DFT results

I3SbZn3 (Pm, monoclinic), Bi-for-Sb substitution, on 1 of 4 sublattice sites
functional: PET-MAD-S 1.6 (machine-learned potential)
ΔE_sub: 0.57 eV

Pb8S3Se4Te (P4/mmm, tetragonal), Br-for-Se substitution (site 2 of 2), on 1 of 8 sublattice sites
functional: MS1
remark: doubtful: it includes the strain energy of another functional's geometry
ΔE_sub: 0.40 eV

Cu3AsS4 (I-42m), Bi substituting for S, 1 in 16
functional: mBEEF
remark: doubtful: it includes the strain energy of another functional's geometry
ΔE_sub: 1.60 eV

Ag3Pt (Pm-3m, cubic), Lu-for-Pt substitution, on 1 of 8 sublattice sites
functional: BEEF-vdW
remark: doubtful: it includes the strain energy of another functional's geometry
ΔE_sub: -0.52 eV

Cl2I2K2Mg (I4/mmm, tetragonal), S-for-Cl substitution, on 1 of 10 sublattice sites
functional: DFT-HSE06
ΔE_sub: 2.74 eV

In3Sc12Zn (P4/mmm, tetragonal), Pb-for-In substitution (site 2 of 2), on 1 of 6 sublattice sites
functional: r2SCAN+rVV10
ΔE_sub: 0.01 eV

AgLaOSe (P4/nmm, tetragonal), Cd-for-Ag substitution, on 1 of 8 sublattice sites
functional: BEEF-vdW
ΔE_sub: 0.69 eV

As2GeTe4 (R-3m, rhombohedral), S-for-Ge substitution, on 1 of 4 sublattice sites
functional: DFT-HSE06
remark: doubtful: it includes the strain energy of another functional's geometry
ΔE_sub: 1.78 eV

AgCo (R-3m, rhombohedral), Ru-for-Co substitution, on 1 of 16 sublattice sites
functional: DFT-r2SCAN
remark: doubtful: it includes the strain energy of another functional's geometry
ΔE_sub: 0.06 eV

Be2Cl3I (Cm, monoclinic), Cu-for-Be substitution, on 1 of 12 sublattice sites
functional: r2SCAN+rVV10
ΔE_sub: 2.85 eV

Si3Sn (P3m1, trigonal), Ge-for-Si substitution (site 3 of 9), on 1 of 27 sublattice sites
functional: DFT-r2SCAN
ΔE_sub: -0.08 eV

Ta7NbN8 (C2), O substituting for N (site 4 of 4), 1 in 24
functional: DFT-r2SCAN
ΔE_sub: -0.66 eV

Lu3O6Sc (R-3, rhombohedral), La-for-Sc substitution (site 1 of 2), on 1 of 4 sublattice sites
functional: DFT-PBEsol
remark: doubtful: two programs disagree under PBEsol
ΔE_sub: 2.26 eV

beta-MoO4Zn, Hg-for-Zn substitution, on 1 of 4 sublattice sites
functional: AM05
remark: doubtful: it includes the strain energy of another functional's geometry
ΔE_sub: 2.79 eV

Nb3N (Pnma), Ti substituting for Nb (14-fold site), 1 in 24
functional: DFT-HSE06
ΔE_sub: -0.17 eV

AsF2OSbSr2Ti2 (I4mm, tetragonal), Cl-for-O substitution, on 1 of 4 sublattice sites
functional: r2SCAN-L
remark: doubtful: it includes the strain energy of another functional's geometry
ΔE_sub: 4.33 eV

1T-PtS2, Fe-for-Pt substitution, on 1 of 9 sublattice sites
functional: rVV10
ΔE_sub: 0.31 eV

Hg4SSe3 (Pmm2, orthorhombic), P-for-Se substitution (site 1 of 2), on 1 of 12 sublattice sites
functional: DFT (LDA)
ΔE_sub: 1.00 eV

Ba3MnSb2O9 (P-3m1), Mo substituting for Sb, 1 in 4
functional: SCAN+rVV10
remark: doubtful: it includes the strain energy of another functional's geometry
ΔE_sub: -1.95 eV

chalcostibite CuSbS2 (Pnma), Ti substituting for Cu, 1 in 8
functional: DFT-PBEsol
ΔE_sub: -0.78 eV

Ba2InTe4 (P21/m), La substituting for Ba (11-fold site), 1 in 8
functional: DFT-HSE06
remark: doubtful
ΔE_sub: 0.28 eV

BaPd2Al (R-3m), Ga substituting for Al, 1 in 8
functional: AM05
remark: doubtful: it includes the strain energy of another functional's geometry
ΔE_sub: 0.05 eV

MgRuFeP2 (I-4m2), Pt substituting for Ru, 1 in 5
functional: DFT-r2SCAN
ΔE_sub: 0.48 eV

Rb2AuBi (Cmcm), Pt substituting for Au, 1 in 8
functional: r2SCAN+rVV10
ΔE_sub: 0.85 eV